First-principles data

Within PBEsol, NiCrSe$_2$ (space group P$\bar{3}$m1) ([1$\bar{1}$00] axis strained uniaxially by +0.8%) is found to have a cell length a of 3.613 Å, a lattice parameter c of 5.530 Å, a theoretical density of 7.170 g/cm³, an average nearest-neighbor distance of 2.485 Å, a minimum first-shell distance around Se of 2.474 Å and a distance from Se to its farthest first-shell neighbor of 2.521 Å.
Within PBE, Mg$_5$Se$_2$Te$_3$ (space group C2/m) (under +1.12% shear between [100] and [010]) (remark: without LO-TO splitting) is found to have an ω$_{max}$(Γ) of 221 cm^-1.